With r2SCAN-D4/SMD//B3LYP-D4, we obtain for aqueous-phase scission of the silicon–germanium bond in SiH(OH)$_2$-GeH$_3$ (a molecular model for SiGe) by HF (3 further explicit waters, etchant at 1 mol/L, associative path) (remark: this method missed its lab check; the change with temperature is unreliable; ωB97M-V's barriers for Ge and SiGe are far above those from measured etch rates) a log10(k$_{Eyring}$/s⁻¹) per bond at 80 °C with 1 mol/L etchant of 4.3.
Calculations on Si(GeH$_3$)$_2$(OH)-H + OH⁻ (aqueous Si-H cleavage, SiGe cluster model) (3 further explicit waters, etchant at 1 mol/L, associative path) with LC-ωPBE-D3(BJ)/SMD//B3LYP-D4 (remark: this method missed its lab check; the change with temperature is unreliable) yield a log10(k$_{Eyring}$/s⁻¹) per bond at 80 °C with 1 mol/L etchant of 3.4.
Calculations on OH⁻-mediated Si–O bond scission in the SiO$_2$ model cluster SiF$_3$-OSi(OSiH$_3$)$_3$ in water (3 further explicit waters, etchant at 1 mol/L, associative path) with ωB97M-V/C-PCM//B3LYP-D4 (remark: this method missed its lab check; the change with temperature is unreliable) yield a log10(k$_{Eyring}$/s⁻¹) per bond at 80 °C with 1 mol/L etchant of 1.4.
With PBE0-D3(BJ)/SMD//B3LYP-D4, we obtain for OH⁻-mediated Si–O bond scission in the SiO$_2$ model cluster SiF$_3$-OSi(OH)$_2$F in water (3 further explicit waters, etchant at 1 mol/L, associative path) (remark: this method missed its lab check; the change with temperature is unreliable) a log10(k$_{Eyring}$/s⁻¹) per bond at 80 °C with 1 mol/L etchant of 2.2.
With LC-ωPBE-D3(BJ)/SMD//B3LYP-D4, we obtain for the aqueous cleavage of the Si-O bond of Si(OSi(OH)3)2(OH)-OSi(OH)3 (a cluster model of SiO2) by HF (3 further explicit waters, etchant at 1 mol/L, associative path) (remark: this method missed its lab check; the change with temperature is unreliable) a log10(k$_{Eyring}$/s⁻¹) per bond at 80 °C with 1 mol/L etchant of 1.6.
With r2SCAN-D4/SMD//B3LYP-D4, we obtain for oxidation by aqueous peracetic acid (PAA) of the Ge–Ge bond in germanium modeled as a Ge(GeH$_3$)$_3$–GeH$_3$ cluster (3 further explicit waters, etchant at 1 mol/L, one-step oxidation) (remark: this method missed its lab check; the change with temperature is unreliable; B3LYP-D4 and ωB97M-V disagree, so the saddle may be misplaced; ωB97M-V's barriers for Ge and SiGe are far above those from measured etch rates) a log10(k$_{Eyring}$/s⁻¹) per bond at 80 °C with 1 mol/L etchant of -2.4.
Calculations on the aqueous cleavage of the Si-N bond of Si(NH2)3-N(CH3)2 (a cluster model of SiCN) by F⁻ (3 further explicit waters, etchant at 1 mol/L, associative path) with LC-ωPBE-D3(BJ)/SMD//B3LYP-D4 (remark: this method missed its lab check; the change with temperature is unreliable; ωB97M-V's Si-N barriers are far below those from measured etch rates) yield a log10(k$_{Eyring}$/s⁻¹) per bond at 80 °C with 1 mol/L etchant of -0.3.
Calculations on Si-O bond breaking by aqueous F⁻ etchant in the Si(OH)$_3$-OSn(OH)$_3$ cluster model of Sn silicate (3 further explicit waters, etchant at 1 mol/L, associative path) with ωB97M-V/C-PCM//B3LYP-D4 (remark: this method missed its lab check; the change with temperature is unreliable; the metal has fewer neighbors than in many solids, so may react far more easily than its film; the metal may hold too few waters; forms with a further bridge, which can be much lower, were left out) yield a log10(k$_{Eyring}$/s⁻¹) per bond at 80 °C with 1 mol/L etchant of 3.5.
With r2SCAN-D4/SMD//B3LYP-D4, we obtain for Si-O bond breaking by HF(aq) together with H$_3$O⁺(aq) in a cluster model of HSQ (SiH$_2$(OH)-OSiH$_3$) (3 further explicit waters, etchant at 1 mol/L, its parts already together, associative path) (remark: this method missed its lab check; the change with temperature is unreliable) a log10(k$_{Eyring}$/s⁻¹) per bond at 80 °C with 1 mol/L pre-associated etchant of 2.9.
Calculations on the aqueous cleavage of the Si-N bond of Si(NH2)-NH at a corner of the cage Si4(NH)6, whose other corners bear H (a cluster model of silicon nitride) by acid hydrolysis with H3O⁺ (3 further explicit waters, etchant at 1 mol/L, associative path) with LC-ωPBE-D3(BJ)/SMD//B3LYP-D4 (remark: this method missed its lab check; the change with temperature is unreliable; ωB97M-V's Si-N barriers are far below those from measured etch rates) yield a log10(k$_{Eyring}$/s⁻¹) per bond at 80 °C with 1 mol/L etchant of 9.9 and a log10(k$_{Eyring}$/s⁻¹) per bond at 160 °C with 1 mol/L etchant of 10.4.
With ωB97M-V/C-PCM//B3LYP-D4, we obtain for the breaking of the Si-C bond in a cluster model of SiC or SiCO, Si(OH)$_3$-CH$_2$SiH$_3$, by H2O in the aqueous phase (3 further explicit waters, in pure water, associative path) (remark: this method missed its lab check; the change with temperature is unreliable) a log10 k (Eyring, per bond, k in s⁻¹, 80 °C, pure water) of -16.9 and a log10 k (Eyring, per bond, k in s⁻¹, 160 °C, pure water) of -13.1.
With r2SCAN-D4/SMD//B3LYP-D4, we obtain for OH⁻-mediated Si–Ge bond scission in the SiGe model cluster Si(GeH$_3$)$_2$(OH)-GeH$_3$ in water (3 further explicit waters, etchant at 1 mol/L, associative path) (remark: this method missed its lab check; the change with temperature is unreliable; ωB97M-V's barriers for Ge and SiGe are far above those from measured etch rates) a log10(k$_{Eyring}$/s⁻¹) per bond at 80 °C with 1 mol/L etchant of 3.8.